DFT results

| crystal | symmetry | case | functional | remark | result |
|---|---|---|---|---|---|
| AgMg$_{3}$Cl$_{8}$ | C2/m, #12 | - | r2SCAN+rVV10 | - | E$_{hull}$ 18 meV atom⁻¹; cohesive energy E$_{c}$ 3.39 eV atom⁻¹; ρ$_{calc}$ 2.86 g/cm³ |
| Cs2Au2SnS4 | Fddd | (011) surface, ending in Cs over S, from the bulk band edges | HSE06 | - | IP 4.87 eV |
| Sn5Se6 | C2/m | (10-1) surface, ending in Sn5Se6 over Sn5Se6 | r2SCAN+rVV10 | - | surface formation energy 0.33 J m⁻² |
| Mg3As2 | Ia-3 | interstitial As | DD-RSH-CAM | further charges may be stable | (0/-) acceptor level above the valence band 1.10 eV; (0/-) acceptor level below the conduction band 1.22 eV |
| Ra$_{2}$SrSe$_{3}$ | P-3m1, #164 | $\mathrm{Ra_{i}}$ | r2SCAN+rVV10 with HSE06 band edges | - | (2+/+) double donor level above the valence band 2.60 eV; (2+/+) double donor level below the conduction band 0.36 eV; (+/0) donor level above the valence band 2.71 eV; (+/0) donor level below the conduction band 0.25 eV |
| CaZrV$_{2}$O$_{8}$ | I-4m2, #119 | $\mathrm{Vac_{Zr}}$, growth conditions most conducive to defect formation | r2SCAN with HSE06 band edges | further charges may be stable | formation energy in the +2 charge state with the Fermi level at the valence band maximum 6.11 eV; formation energy in the +1 charge state with the Fermi level at the valence band maximum 6.72 eV; formation energy in the 0 charge state with the Fermi level at the valence band maximum 7.83 eV; formation energy in the -1 charge state with the Fermi level at the valence band maximum 9.29 eV; formation energy in the -2 charge state with the Fermi level at the valence band maximum 11.11 eV; formation energy in the -3 charge state with the Fermi level at the valence band maximum 12.86 eV |
| alpha-Zn$_{2}$V$_{2}$O$_{7}$ | C2/c, #15 | antisite vanadium on the Zn sublattice | HSE06 | - | (3+/2+) triple donor level above the valence band 0.48 eV; (3+/2+) triple donor level below the conduction band 3.56 eV; (2+/+) double donor level above the valence band 1.86 eV; (2+/+) double donor level below the conduction band 2.18 eV; (+/0) donor level above the valence band 3.25 eV; (+/0) donor level below the conduction band 0.79 eV |
| wurtzite GaN | - | nearest-neighbor $\mathrm{Li_{Ga}}$–$\mathrm{V_{N}}$ pair | HSE06 | - | (+/-) transition level above the valence band 1.29 eV; (+/-) transition level below the conduction band 1.91 eV |
| α-Al$_{2}$O$_{3}$ | R-3c, #167 | $\mathrm{Hf_{Al}}$ | DD-RSH-CAM | further charges may be stable | zero-phonon line (ZPL) for hole capture at q = 0 8.11 eV; relaxation energy for hole capture in charge state 0 1.17 eV; ⟨ħω⟩ (h⁺ capture, initial q = 0) 95 meV; lower-bound estimate of the Huang–Rhys parameter S for hole trapping in charge state 0 12.3; classical energy barrier for hole capture by multiphonon emission at charge 0 10.31 eV; emission maximum assuming radiative hole capture by a center of charge 0 6.94 eV |
| parawollastonite (CaSiO$_{3}$) | - | $\mathrm{Cl_{O}}$, Wyckoff position 4e at (0.24, 0.63, 0.01) | HSE06 | - | (+/-) transition level above the valence band 5.01 eV; (+/-) transition level below the conduction band 1.70 eV |
| L10 PdZn(100) slab | P4/mmm, #123 | top layer a half-occupied layer of Zn, then Pd | r²SCAN | - | work function Φ 4.24 eV |
| Cu2HgSiS4 | Pmn21 | Cu on Si's site | r2SCAN with HSE06 band edges | further charges may be stable | no. of unpaired electrons for defect charge 0 1; no. of unpaired electrons for defect charge -1 2; no. of unpaired electrons for defect charge -2 1 |
| B8 MgTe | - | $\mathrm{Cu_{Mg}}$ | r2SCAN+rVV10 with HSE06 band edges | further charges may be stable | no. of unpaired electrons for defect charge 0 1; no. of unpaired electrons for defect charge -1 0.00 |
| Hf$_{2}$ZrPtAu$_{2}$Al$_{3}$(011) slab | Amm2, #38 | top layer Au, then Zr and, on the other side, top layer Al, then HfPtAl, Al, Au and Hf | r²SCAN | - | surface energy γ̄ (mean of top and bottom surfaces) 2.06 J m⁻²; half the trace of the mean surface stress tensor (tensile positive) 1.7 N/m |
| Ta$_{3}$S$_{2}$ | Aem2, #39 | selenium dissolved at low concentration | r²SCAN | it replaces S | solution enthalpy at the solid solubility limit 0.08 eV; ΔV 3.1 Å³ per solute atom |
| SrY$_{2}$O$_{4}$(100) slab | Cmcm, #63 | top layer SrY$_{2}$O$_{4}$, then SrY$_{2}$O$_{4}$, from the bulk band edges | HSE06 | - | IP 6.17 eV |